Calculated properties

- monoclinic Na$_{4}$MgGe$_{2}$Se$_{6}$ in C2: DFT (r2SCAN) (remark: signs depend on the cell's orientation) piezoelectric coefficient d$_{14}$ -1.1 pC/N, piezoelectric coefficient d$_{16}$ -3.7 pC/N, piezoelectric coefficient d$_{21}$ 0.2 pC/N, piezoelectric coefficient d$_{22}$ -1.0 pC/N, piezoelectric coefficient d$_{23}$ 1.0 pC/N, piezoelectric coefficient d$_{25}$ 1.6 pC/N
- cubic ordered In$_{0.875}$Ga$_{0.125}$P in F$\bar{4}$3m: r2SCAN+rVV10 and r2SCAN (remark: signs depend on the cell's orientation) piezoelectric coefficient d$_{14}$ -0.3 pC/N
- CaFeV(P2O7)2 in P1: r2SCAN+U and HSE06 (remark: signs depend on the cell's orientation) piezoelectric coefficient d$_{31}$ -2.3 pC/N, piezoelectric coefficient d$_{32}$ 2.0 pC/N, piezoelectric coefficient d$_{33}$ -8.6 pC/N, piezoelectric coefficient d$_{34}$ -2.1 pC/N, piezoelectric coefficient d$_{35}$ 6.8 pC/N, piezoelectric coefficient d$_{36}$ -6.5 pC/N
- monoclinic K$_{3}$VO$_{2}$(SO$_{4}$)$_{2}$ in P2$_{1}$: DFT (r2SCAN) (remark: signs depend on the cell's orientation) piezoelectric coefficient d$_{14}$ -7.6 pC/N, piezoelectric coefficient d$_{16}$ -9.4 pC/N, piezoelectric coefficient d$_{21}$ 0.3 pC/N, piezoelectric coefficient d$_{22}$ -3.5 pC/N, piezoelectric coefficient d$_{23}$ -0.7 pC/N, piezoelectric coefficient d$_{25}$ 1.8 pC/N
- tetragonal ordered AlSb$_{0.5}$As$_{0.5}$ in I$\bar{4}$2d: r2SCAN+rVV10 and r2SCAN (remark: signs depend on the cell's orientation) piezoelectric coefficient d$_{14}$ 1.5 pC/N, piezoelectric coefficient d$_{36}$ 1.6 pC/N
- orthorhombic AgScSe$_{2}$ in P2$_{1}$2$_{1}$2$_{1}$: DFT (r2SCAN) (remark: signs depend on the cell's orientation) piezoelectric coefficient d$_{14}$ -3.7 pC/N, piezoelectric coefficient d$_{25}$ -2.9 pC/N, piezoelectric coefficient d$_{36}$ -8.0 pC/N
- Rb3Nb(O2)4 in I-42m: DFT (r2SCAN) (remark: signs depend on the cell's orientation) piezoelectric coefficient d$_{14}$ -8.8 pC/N, piezoelectric coefficient d$_{36}$ -28.1 pC/N
- monoclinic TlZnAsO$_{4}$ in P2$_{1}$: DFT (r2SCAN) (remark: signs depend on the cell's orientation) piezoelectric coefficient d$_{14}$ 0.0 pC/N, piezoelectric coefficient d$_{16}$ -8.3 pC/N, piezoelectric coefficient d$_{21}$ 6.2 pC/N, piezoelectric coefficient d$_{22}$ 6.1 pC/N, piezoelectric coefficient d$_{23}$ -10.4 pC/N, piezoelectric coefficient d$_{25}$ 1.6 pC/N
- hexagonal BaCuP in P$\bar{6}$m2: DFT (r2SCAN) (remark: signs depend on the cell's orientation) piezoelectric coefficient d$_{22}$ -3.0 pC/N